According to HSE06, an adatom of Si on free-standing monolayer InSe (remark: the same atoms are lower as another defect; not checked against measurements) has a formation energy when neutral (from diamond-structure Si) of 3.25 eV.